Simulation summary

tetragonal LiSc2AuO2Te2 (space group P-4m2) by MACE-MPA-0 (machine-learned potential) => shear modulus (Hill average) 18.03 GPa, Young's modulus (Hill average) 49.65 GPa, elastic constant C11 121.0 GPa, elastic constant C12 54.76 GPa, elastic constant C13 45.69 GPa, elastic constant C33 85.23 GPa
Ba2Sr2SbBr5 (space group Immm) by HSE06 hybrid DFT (remark: doubtful: it includes the strain energy of another functional's geometry) => energy of mixing from Sr4SbBr5 and Ba4SbBr5 in the C2/m structure -14.23 meV/atom
Ni2AuCu (space group C2/m) by r2SCAN meta-GGA => net magnetic moment 0.3 μB per atom
Lu4Se3S3 (space group Pmc21) by DFT (PBEsol) => transverse speed of sound in a polycrystal 2.160 km/s, elastic Debye temperature 259.2 K
tetragonal intermetallic LaAgMg4In (space group P4/mmm) by HSE06 hybrid DFT => calculated band gap 0.0 eV
rhombohedral ordered Cd0.75Zn0.25Te (space group R3m) by DFT (PBEsol) => lowest optical phonon at the zone centre (negative if imaginary) 24.44 cm⁻¹
Sr2AsCl (space group R-3m), +2% biaxial strain in the (0001) plane by SevenNet-l3i5 (machine-learned potential) => volume 33 Å³ per atom
orthorhombic ordered Ge0.125Si0.875 (space group Amm2) by GFN1-xTB (tight binding) => volume 22 Å³ per atom
monoclinic Ga4TeS3Se2 (space group Cm) by r2SCAN meta-GGA (remark: doubtful) => mean electron effective mass 0.49 electron masses
cubic intermetallic LiZrPtGa (space group F-43m), +3% biaxial strain parallel to (001) by DFT (PBEsol) (remark: without LO-TO splitting) => highest zone-center phonon frequency 381 cm⁻¹
orthorhombic titanium oxide (TiO2) (space group Pna2_1), using the GeO2 cell parameters by r2SCAN meta-GGA (remark: without LO-TO splitting) => highest zone-center phonon frequency 920 cm⁻¹ [observed: unstrained TiO2 (rutile, P42/mnm): highest zone-centre phonon = 826 cm⁻¹ (B2g, highest Raman-active mode)]
Li2Cu (space group P4/mmm), on the lattice of Ag2Cu by optB86b-vdW => calculated band gap 0.0 eV